Calculated properties

crystal, symmetry, system, method, remark, volume [Å³ per atom]
CrV2CN2, I4/mmm, -, DFT-PBEsol, not the ground state, 8.5
Hf4Ru3Zn, P4/mmm, external pressure of 2 GPa, DFT-HSE06, -, 17.0
WPt5Pd2, Fmmm, -, DFT-PBEsol, -, 14.8
Ag2CdSnSe4, Fmm2, -, DFT-r2SCAN, -, 28.0
PbMoF6, R-3, -, DFT-PBEsol, -, 18.7
MnFe8Pt3, P2/m, -, PET-OMat-S (machine-learned potential), not the ground state, 13.0
TaMoCo5Pt, P1, -, PET-OMat-S (machine-learned potential), -, 12.5
In4AlPAs4, Cm, -, DFT-r2SCAN, -, 26.6